First-principles data

Formula & Space group & Method & Remark & Alloy formation enthalpy from the P213 parent compounds RhAl and RhGa [meV/atom] \\
\hline
rhombohedral ordered RhAl$_{0.125}$Ga$_{0.875}$ & R3 & TM & doubtful: it includes the strain energy of another functional's geometry & 0.127 \\